Simulation summary

Formula	Symmetry	Method	Remark	Formation energy per atom [eV/atom]
trigonal Al1 Ga2 In1 Sb4	P3m1	PBEsol+D3	doubtful: it includes the strain energy of another functional's geometry	-0.08
tetragonal Lu2 Nb1 O8 P1	P-42m	DFT (PBEsol)	-	-3.04
orthorhombic Rb2 Se2 Zn1	Ibam	DFT (r2SCAN)	-	-1.23
hexagonal Ga1 Si1 Ti6	P-6m2	PET-OMat-S (machine-learned potential)	-	-0.40
rhombohedral In3 O6 Sc1	R-3	DFT (PBEsol)	-	-2.09
orthorhombic O1 Si1 Sr3	Imma	hybrid DFT (HSE06)	-	-1.37
tetragonal Al1 Hf4 Ni1	I422	hybrid DFT (HSE06)	-	-0.23
monoclinic Cr2 Mo1 Pt3 Rh6	C2/m	hybrid DFT (HSE06)	-	-0.29
orthorhombic Ge1 S1 Se1 Sn1	Pmn21	rVV10	-	-0.44
orthorhombic B4 Fe1	Immm	DFT (PBEsol)	-	-0.20
LiGaSTe	Cc	DFT (r2SCAN)	-	-0.95
hexagonal Ag1 Au1 Sr1	P-6m2	PET-OMat-S (machine-learned potential)	-	-0.55
tetragonal Ge1 In3	I4/mmm	BEEF-vdW	-	0.12
tetragonal Ag1 Br2 Cs3	I4/mmm	MACE-MPA-0 (machine-learned potential)	-	-1.25
orthorhombic Cd1 P1 Sb1 Sn1	I212121	DFT (r2SCAN)	-	-0.08
orthorhombic As2 Ba1 Mg1 Sr1	Cmc21	DFT (PBEsol)	-	-1.09